gaseous Mn(OAc), name: (acetato)manganese | ωB97M-V//ωB97X-D3(BJ) | Mn 4s contribution to the orbital from which the electron is removed in vertical ionisation 76 % | O 2p contribution to the orbital from which the electron is removed in vertical ionisation 9 % | residual weight of the vertically ionized orbital after projecting out the occupied free-atom shells 12 % | r_rms of the orbital vacated on vertical ionisation 1.8 angstrom
gaseous Mn(iPr-amd), name: (N,N'-diisopropylacetamidinato)manganese | ωB97M-V//ωB97X-D3(BJ) | Mn 4s contribution to the orbital from which the electron is removed in vertical ionisation 68 % | N 2p contribution to the orbital from which the electron is removed in vertical ionisation 10 % | residual weight of the vertically ionized orbital after projecting out the occupied free-atom shells 14 % | r_rms of the orbital vacated on vertical ionisation 1.9 angstrom
gaseous Mn(O2CH), name: (formato)manganese | ωB97M-V//ωB97X-D3(BJ) | Mn 4s contribution to the orbital from which the electron is removed in vertical ionisation 75 % | O 2p contribution to the orbital from which the electron is removed in vertical ionisation 9 % | residual weight of the vertically ionized orbital after projecting out the occupied free-atom shells 12 % | r_rms of the orbital vacated on vertical ionisation 1.8 angstrom